Q: What does DD-PBE0 on HSE06 geometries give for In on Hf's site next to interstitial Cu in monoclinic HfO2 (P21/c) (charge +1, spin 1/2, about C1 symmetry, nucleus: O with 1 Cu at 1.91 Å, 2 Hf at 2.09 to 2.18 Å and 1 In at 2.24 Å, 1.91 Å from the atom with the most spin)?
A: The a_iso(¹⁷O) is -41.7 MHz, the axial component of the ¹⁷O hyperfine tensor, (A∥ − A_iso)/2 is -15.6 MHz, the ¹⁷O CQ is -3.19 MHz and the spin-up minus spin-down electron count in the atom's Voronoi cell is 0.087 electrons.

Q: What does PBEsol on HSE06 geometries give for a Ga_Zr-Ta_Zr pair in baddeleyite (zirconia) (charge -1, spin 1/2, about C1 symmetry, nucleus: O with 3 Zr at 2.14 to 2.25 Å and 1 Ta at 2.22 Å, 2.22 Å from the atom with the most spin)?
A: The a_iso(¹⁷O) is 2.84 MHz, the axial component of the ¹⁷O hyperfine tensor, (A∥ − A_iso)/2 is -1.78 MHz, the ¹⁷O CQ is -1.51 MHz and the spin-up minus spin-down electron count in the atom's Voronoi cell is 0.032 electrons.

Q: What does DD-PBE0 on HSE06 geometries give for a La_Al-Mg_Al pair in corundum (alumina) (charge 0, spin 1/2, about C1 symmetry, nucleus: O with 4 Al at 1.86 to 1.99 Å, 2.74 Å from the atom with the most spin)?
A: The a_iso(¹⁷O) is -4.33 MHz, the axial component of the ¹⁷O hyperfine tensor, (A∥ − A_iso)/2 is -3.67 MHz, the ¹⁷O CQ is 2.36 MHz and the spin-up minus spin-down electron count in the atom's Voronoi cell is 0.019 electrons.